{"formula": "perovskite-type BRh3Sc", "case": "(110) face", "xc": "DFT (r2SCAN)", "work function [eV]": 4.23}